Formula & Symmetry & Case & Functional & Remark & Result \\
\hline
FrAgSnCl4F2 & C2 & - & DFT-HSE06 & - & elastic-constant Debye temperature T$_{D}$ 105.2 K \\
tetragonal ordered LaFeGe$_{0.5}$Si$_{0.5}$ & P4mm, no. 99 & Si-site Sn (Sn$_\text{Si}$), 1/4 substitution & r2SCAN+SOC & - & substitution energy 0.99 eV \\
tetragonal Ni$_{4}$Zn(110) slab & I4/m, no. 87 & 3.9 Å thick & vdW-DF2 & doubtful: it includes the strain energy of another functional's geometry & specific surface energy 2.03 J/m² \\
trigonal Mg$_{2}$Cd$_{4}$Se$_{5}$Te & P3m1, no. 156 & Mg-site Be (Be$_\text{Mg}$) (next to 3 Se and 1 Te), 1/8 substitution & DFT-HSE06 & - & calculated widest gap in the density of states around E$_{F}$ 1.139 eV; calculated gap between the highest occupied and lowest unoccupied levels 1.139 eV \\
cubic TiNbZn$_{4}$ & F$\bar{4}$3m, no. 216 & neutral Ti on the Zn site (Ti$_\text{Zn}$), cell size N$_{atoms}$ = 24 & DFT-PBEsol & - & density of states within about 0.4 eV of the Fermi energy 0.934 states/eV per atom \\
tetragonal Sr$_{2}$PdGa$_{10}$(101) slab & I4/mmm, no. 139 & 12.9 Å thick & SG4 & doubtful: it includes the strain energy of another functional's geometry & specific surface energy 0.97 J/m² \\
Y2SiS & I41/amd & (101) surface, 10.1 Å film & r2SCAN+SOC & - & specific surface energy 1.32 J/m² \\
orthorhombic Sr$_{4}$Ag(010) slab & Fdd2, no. 43 & 7.5 Å thick & DFT-HSE06 & - & E$_{vac}$ − E$_{F}$ 2.56 eV \\
D019 Ti3Sn & P63/mmc & (10-11) surface, 6.9 Å film & r2SCAN-L & - & density of states within about 0.2 eV of the Fermi energy 1.451 states/eV per atom \\
hexagonal Na$_{3}$Ca$_{3}$AlSb$_{4}$ & P6$_{3}$mc, no. 186 & neutral H interstitial defect (H$_\text{i}$), cell size N$_{atoms}$ = 44 & DFT-HSE06 & doubtful & total spin magnetic moment of the cell 0.500 μ_B; maximum atom-resolved spin moment 0.031 μ_B \\
rhombohedral Au$_{3}$Al$_{2}$(0001) slab & R$\bar{3}$m, no. 166 & 10.3 Å thick & DFT-r2SCAN & - & E$_{vac}$ − E$_{F}$ 4.35 eV \\
tetragonal V$_{4}$Pt$_{5}$Au & P4/mmm, no. 123 & - & PET-OMAD-S (machine-learned potential) & - & B$_{0}$ 240 GPa \\
rhombohedral Bi$_{2}$S$_{2}$Te & R$\bar{3}$m, no. 166 & two-dimensional structure, number of layers: 2 & r2SCAN+D3(BJ) & - & calculated VBM–CBM gap 1.50 eV \\
MnCrIr6 & P-6m2 & - & DFT-PBEsol & - & mixing enthalpy with respect to P63/mmc CrIr$_{3}$ and P63/mmc MnIr$_{3}$ -1.545 meV atom⁻¹; Poisson's ratio from the Hill-averaged bulk and shear moduli 0.274; longitudinal acoustic velocity (polycrystalline average) 5.435 km s⁻¹; isotropic aggregate V$_{S}$ 3.033 km s⁻¹; elastic-constant Debye temperature T$_{D}$ 423.7 K \\
tetragonal RhNiCu$_{4}$(110) slab & P4/mmm, no. 123 & 5.4 Å thick & DFT-PBEsol & - & average nearest-neighbor distance ⟨d$_{NN}$⟩ 2.464 Å; slab thickness between the outermost nuclei 3.693 Å; minimum distance between any two atoms 2.399 Å \\
BiNaO$_{6}$Sc$_{2}$ & R3 & calcium on the sodium site, 1 in 4 & DFT-PBEsol & doubtful & total spin magnetic moment of the cell 0.471 μ_B; maximum atom-resolved spin moment 0.026 μ_B \\
RbC3O3 & C2/m & neutral He interstitial, 28-atom cell & DFT-PBEsol & - & median energy of optical transitions 1.618 eV \\
trigonal La$_{2}$Pt$_{3}$PdSn$_{2}$ & P3m1, no. 156 & neutral vacant La site (Va$_\text{La}$) (8-fold site), cell size N$_{atoms}$ = 32 & TASK & - & density of states within about 0.4 eV of the Fermi energy 0.466 states/eV per atom \\
monoclinic Al$_{2}$Si$_{2}$O$_{7}$(010) slab & C2/m, no. 12 & 12.2 Å thick & DFT (LDA) & - & IP 7.82 eV \\
ZrRhAs & F-43m & neutral Rh interstitial, 24-atom cell & mBJ & - & total spin magnetic moment of the cell 1 μ_B; maximum atom-resolved spin moment 0.530 μ_B \\
monoclinic Bi$_{2}$SeTe$_{2}$ & C2/m, no. 12 & - & PET-OMAD-S+D3(BJ) (machine-learned potential) & - & cell volume per atom 29.8 Å^3/atom \\
monoclinic Ir$_{2}$W$_{2}$PO$_{9}$ & Pm, no. 6 & middle impurity pair & optB88-vdW & doubtful: it includes the strain energy of another functional's geometry & pair interaction energy E$_{int}$ (negative values indicate attraction) -0.724 eV \\
tetragonal Sr$_{4}$BiTe$_{2}$Br & I4/mmm, no. 139 & - & DFT-r2SCAN & - & E$_{form}$ -1.86 eV/atom \\
cubic TaGe & P2$_{1}$3, no. 198 & Ge-site Si (Si$_\text{Ge}$), 1/16 substitution & DFT-r2SCAN & - & density of states within about 0.4 eV of the Fermi energy 0.334 states/eV per atom \\